{"compound": "SiO2 (amorphous, surface OH: 4.1 nm⁻²)", "system": "gain peak (mostly the Si-H stretch of SiH bonded to two Cl and O) in the infrared difference spectrum (after less before, reacting groups only, field normal to the surface, 20 cm-1 line width) of the step O-H* + SiHCl3 → O-SiHCl2* + HCl, 1.5 nm² per periodic cell", "method": "r2SCAN+rVV10", "remark": "not checked against measurements; one small patch, and a learned potential made the glass; the product may have lower forms", "IR intensity gain per cell, expressed as a single line of equal peak height [km/mol]": 12}
{"compound": "bare germanium (001) surface with a 2×1 reconstruction", "system": "gain peak (mostly the Ge-H stretch of GeH bonded to three Ge) in the infrared difference spectrum (after less before, reacting groups only, field normal to the surface, 20 cm-1 line width) of the step Si2H6(g) → Si2H5* + H* (at neighbouring atoms of two dimers in one row (bare Ge and bare Ge)), 2.6 nm² per periodic cell", "method": "r2SCAN+rVV10", "remark": "not checked against measurements; this method's intensities are noisy on Si and Ge, and weak ones by twofold or more; the product may have lower forms", "IR intensity gain per cell, expressed as a single line of equal peak height [km/mol]": 23}
{"compound": "clean Si(111)-2×2 with adatoms", "system": "gain peak (mostly the antisymmetric Si-H stretch of SiH3 bonded to Si) in the infrared difference spectrum (after less before, reacting groups only, field normal to the surface, 20 cm-1 line width) of the step Si2H6(g) → Si2H5* + H* (at an adatom and the nearest rest atom (bare Si and bare Si)), 1.5 nm² cell", "method": "r2SCAN+rVV10", "remark": "not checked against measurements; this method's intensities are noisy on Si and Ge, and weak ones by twofold or more; the product may have lower forms", "IR intensity gain per cell, expressed as a single line of equal peak height [km/mol]": 61}
{"compound": "hydrogen-terminated diamond (111) surface with one H on each surface C", "system": "gain peak (mostly the bend of CH bonded to three C) in the infrared difference spectrum (after less before, reacting groups only, field normal to the surface, 20 cm-1 line width) of the step C-H* + SiMe3(NMe2) → C-SiMe3* + HNMe2, 0.9 nm² per periodic cell", "method": "r2SCAN+rVV10", "remark": "not checked against measurements; the product may have lower forms", "IR intensity gain per cell, expressed as a single line of equal peak height [km/mol]": 15}